Q: What does r²SCAN give for Ga_Si at the C core of the vacancy-type Frank partial in SiC (space group P6_3mc) (4H polytype, b = 1/4[0001], line direction ⟨11-20⟩, fault plane (0001), lowest-energy core found, one defect every 12.3 Å along the line) (remark: this method missed its lab check in Si; the clean core has a lower form, which was corrected for)?
A: The segregation energy to the dislocation with EF at VBM + 0.57 eV, sign chosen so that positive means attraction is 2.02 eV and the segregation energy to the dislocation with EF at VBM + 1.74 eV, sign chosen so that positive means attraction is 0.85 eV.

Q: What does r²SCAN give for B_Ga at the Ga core of the 30° Shockley partial dislocation in GaSb (space group F-43m) (Burgers vector 1/6⟨112⟩, line along ⟨110⟩, glide plane (111), core structure: glide set, with its core atoms paired along the line, one defect per 17.3 Å of line) (remark: this method missed its lab check in Si)?
A: The defect–dislocation binding energy for q = 0, positive for attraction is 0.34 eV.

Task: estimate the HSE06 on r2SCAN geometries result for In_Al at the Al core of the 90° Shockley partial dislocation in AlAs (space group F-43m) (Burgers vector 1/6⟨112⟩, line along ⟨110⟩, glide plane (111), core structure: glide set, with the double-period reconstruction, one defect per 16.1 Å of line) (remark: the same calculation in r2SCAN missed its lab check in Si).
Answer: defect–dislocation binding energy for q = 0, positive for attraction 0.30 eV

Task: estimate the dielectric-dependent r2SCAN hybrid on r2SCAN geometries result for substitutional Ir on the Si site at a perfect screw dislocation in Si (space group Fd-3m) (Burgers vector 1/2⟨110⟩, line along ⟨110⟩, core structure: glide set, reconstructed with a double period, one defect per 15.4 Å of line) (remark: the same calculation in r2SCAN missed its lab check).
Answer: segregation energy from the bulk (charge state +1) to the dislocation core (charge state -1), Fermi level at mid-gap, sign chosen so that positive means attraction 0.93 eV

Q: What does dielectric-dependent r2SCAN hybrid on r2SCAN geometries give for Cu substituting for In at the P core of the Lomer edge dislocation in InP (space group F-43m) (Burgers vector 1/2⟨110⟩, line along ⟨110⟩, glide plane (001), core structure: 5/7 ring, one defect per 16.7 Å of line) (remark: the same calculation in r2SCAN missed its lab check in Si; includes the potential of a charged line, which depends on the cell; the crystal between the cell's cores is strongly sheared)?
A: The segregation energy from the bulk (charge state -2) to the dislocation core (charge state -1), Fermi level at mid-gap, sign chosen so that positive means attraction is 1.07 eV.

Q: What does dielectric-dependent r2SCAN hybrid on r2SCAN geometries give for Ni on Ga's site at the As core of the 30° Shockley partial in GaAs (space group F-43m) (Burgers vector 1/6⟨112⟩, line along ⟨110⟩, glide plane (111), core structure: glide set, with its core atoms paired along the line, one defect per 16.0 Å of line) (remark: the same calculation in r2SCAN missed its lab check in Si; includes the potential of a charged line, which depends on the cell)?
A: The defect–dislocation binding energy for q = -1, positive for attraction is 0.61 eV.

Q: What does dielectric-dependent r2SCAN hybrid on r2SCAN geometries give for Ge-site Pt impurity at the 30-degree Shockley partial dislocation in Ge (space group Fd-3m) (Burgers vector 1/6⟨112⟩, line along ⟨110⟩, glide plane (111), core structure: glide set, with its core atoms paired along the line, one defect per 16.1 Å of line) (remark: the same calculation in r2SCAN missed its lab check in Si; an electronic state is unsure)?
A: The segregation energy from the bulk (charge state 0) to the dislocation core (charge state -1), Fermi level at mid-gap, sign chosen so that positive means attraction is 1.00 eV.

Q: What does HSE06 on r2SCAN geometries give for substitutional C on the P site at the Ga-core 30° Shockley partial in GaP (space group F-43m) (Burgers vector 1/6⟨112⟩, line along ⟨110⟩, glide plane (111), core structure: glide set, with its core atoms paired along the line, one defect per 15.4 Å of line) (remark: the same calculation in r2SCAN missed its lab check in Si; includes the potential of a charged line, which depends on the cell)?
A: The segregation energy to the dislocation with EF at VBM + 0.71 eV, sign chosen so that positive means attraction is 0.90 eV and the segregation energy to the dislocation with EF at VBM + 1.96 eV, sign chosen so that positive means attraction is 0.09 eV.

Q: What does r²SCAN give for substitutional In on the Zn site at the Se-core 30° Shockley partial in ZnSe (space group F-43m) (Burgers vector 1/6⟨112⟩, line direction ⟨110⟩, glide plane (111), lowest-energy core found, one defect per 16.0 Å of line) (remark: this method missed its lab check in Si; includes the potential of a charged line, which depends on the cell)?
A: The segregation energy to the dislocation with EF at VBM + 0.59 eV, sign chosen so that positive means attraction is 0.86 eV and the segregation energy to the dislocation with EF at VBM + 1.77 eV, sign chosen so that positive means attraction is 0.86 eV.

Q: What does GGA-PBEsol give for Rh_Ta at the 71° mixed 1/2⟨111⟩ dislocation in Ta (space group Im-3m) (b = 1/2⟨111⟩, ξ ∥ ⟨111⟩, (110) glide plane, defect repeated periodically every 8.5 Å along the line) (remark: the same calculation in r2SCAN missed its lab check)?
A: The defect–dislocation interaction energy, with attraction counted as positive is 0.37 eV.

Q: What does GGA-PBEsol give for vanadium replacing niobium at the pure screw (1/2)⟨111⟩ dislocation in Nb (space group Im-3m) (Burgers vector b = 1/2⟨111⟩, ξ = ⟨111⟩, linear defect density of 1 per 8.5 Å) (remark: the same calculation in r2SCAN missed its lab check in other metals)?
A: The defect–dislocation interaction energy, with attraction counted as positive is 0.04 eV.

Task: estimate the r²SCAN result for the N vacancy at the undissociated screw dislocation in BN (space group F-43m) (b = 1/2⟨110⟩, line direction ⟨110⟩, lowest-energy core structure found, one defect per 10.2 Å of line) (remark: this method missed its lab check in Si).
Answer: segregation energy to the dislocation with EF at VBM + 1.66 eV, sign chosen so that positive means attraction 2.06 eV and segregation energy to the dislocation with EF at VBM + 3.68 eV, sign chosen so that positive means attraction 3.78 eV

Task: estimate the HSE06 on r2SCAN geometries result for C-site Si impurity at the 30-degree Shockley partial dislocation in C (space group Fd-3m) (Burgers vector 1/6⟨112⟩, line along ⟨110⟩, glide plane (111), core structure: glide set, with its core atoms paired along the line, one defect per 10.1 Å of line) (remark: the same calculation in r2SCAN missed its lab check in Si).
Answer: segregation energy to the dislocation with EF at VBM + 0.07 eV, sign chosen so that positive means attraction 1.78 eV and segregation energy to the dislocation with EF at VBM + 5.13 eV, sign chosen so that positive means attraction 4.11 eV

Q: What does r²SCAN give for Ga-site Ca at a c-type TSD in GaN (space group P6_3mc) (b = [0001], line direction [0001], lowest-energy core found, one defect every 10.4 Å along the line) (remark: this method missed its lab check in Si)?
A: The segregation energy from the bulk (charge state -1) to the dislocation core (charge state 0), Fermi level at mid-gap, sign chosen so that positive means attraction is 1.88 eV, the defect–dislocation binding energy for q = +1, positive for attraction is 4.06 eV, the defect–dislocation binding energy for q = 0, positive for attraction is 2.93 eV and the defect–dislocation binding energy for q = -1, positive for attraction is 1.74 eV.

Task: estimate the HSE06 on r2SCAN geometries result for Hg_Zn at an (a+c)-type threading mixed dislocation in ZnO (space group P6_3mc) (b = 1/3⟨11-23⟩, line direction [0001], slip plane (1-100), lowest-energy core found, one defect every 10.4 Å along the line) (remark: the same calculation in r2SCAN missed its lab check in Si; may not be converged with the cell's size).
Answer: segregation energy to the dislocation with EF at VBM + 0.14 eV, sign chosen so that positive means attraction 0.80 eV and segregation energy to the dislocation with EF at VBM + 2.45 eV, sign chosen so that positive means attraction 0.80 eV

Task: estimate the GGA-PBEsol result for Ga_Ag at the 1/2⟨110⟩ edge dislocation in Ag (space group Fm-3m) (b = 1/2⟨110⟩, ξ ∥ ⟨112⟩, (111) glide plane, defect repeated periodically every 9.9 Å along the line) (remark: the same calculation in r2SCAN missed its lab check).
Answer: defect–dislocation interaction energy, with attraction counted as positive 0.13 eV

Task: estimate the dielectric-dependent r2SCAN hybrid on r2SCAN geometries result for In_B at the B core of the 30° Shockley partial dislocation in BP (space group F-43m) (Burgers vector 1/6⟨112⟩, line along ⟨110⟩, glide plane (111), core structure: glide set, with its core atoms paired along the line, one defect per 12.8 Å of line) (remark: the same calculation in r2SCAN missed its lab check in Si).
Answer: defect–dislocation binding energy for q = 0, positive for attraction 1.28 eV

Q: What does r²SCAN give for Mg on Zn's site at the Zn core of the 30° Shockley partial in ZnS (space group F-43m) (Burgers vector 1/6⟨112⟩, line along ⟨110⟩, glide plane (111), core structure: glide set, unreconstructed, one defect per 15.2 Å of line) (remark: this method missed its lab check in Si)?
A: The segregation energy to the dislocation with EF at VBM + 0.99 eV, sign chosen so that positive means attraction is 0.09 eV and the segregation energy to the dislocation with EF at VBM + 1.88 eV, sign chosen so that positive means attraction is 0.12 eV.

Q: What does r²SCAN give for Ni interstitial at the c-type screw TD in AlN (space group P6_3mc) (b = [0001], line direction [0001], lowest-energy core found, one defect every 10.0 Å along the line) (remark: this method missed its lab check in Si)?
A: The segregation energy from the bulk (charge state +1) to the dislocation core (charge state 0), Fermi level at mid-gap, sign chosen so that positive means attraction is 6.33 eV, the defect–dislocation binding energy for q = +1, positive for attraction is 5.63 eV, the defect–dislocation binding energy for q = 0, positive for attraction is 6.01 eV, the defect–dislocation binding energy for q = -1, positive for attraction is 7.63 eV and the defect–dislocation binding energy for q = -2, positive for attraction is 9.40 eV.

Task: estimate the RPBE result for He interstitial at a prismatic ⟨a⟩ edge dislocation in Co (space group P6_3/mmc) (b = 1/3⟨11-20⟩, line direction [0001], slip plane (1-100), one defect per 8.2 Å of dislocation line) (remark: the same calculation in r2SCAN missed its lab check in other metals; an electronic state is unsure).
Answer: defect–dislocation interaction energy, with attraction counted as positive 1.56 eV

Task: estimate the r2SCAN on PBEsol geometries result for substitutional Ir on the Zr site at a prismatic ⟨a⟩ edge dislocation in Zr (space group P6_3/mmc) (b = 1/3⟨11-20⟩, line direction [0001], slip plane (1-100), one defect per 10.2 Å of dislocation line) (remark: this method missed its lab check in other metals).
Answer: defect–dislocation interaction energy, with attraction counted as positive 1.51 eV